DFT results

compound, space group, case, theory, remark, result
YAl4Sn, "F-43m, #216", "neutral Sn vacancy, 48-site supercell", r²SCAN, -, density of states within about 0.4 eV of the Fermi energy 0.564 states/eV per atom
ordered In0.125Ga0.625Al0.25N, "P-4m2, #115", "neutral Al interstitial, 32-atom host supercell, chemical potentials taken from the elemental phases", HSE, doubtful: it includes the strain energy of another functional's geometry, defect formation energy 6.33 eV
NiAu4Ag, "P4/mmm, #123", "neutral Au vacancy (next to 4 Ag and 8 Au), 24-atom host supercell, chemical potentials taken from the elemental phases", r²SCAN+rVV10, -, defect formation energy 0.86 eV
Ag3PSe4, Pmn21, "Te substituting for Ag (site 1 of 2), 1 in 12", LDA, doubtful: it includes the strain energy of another functional's geometry, substitutional energy 1.01 eV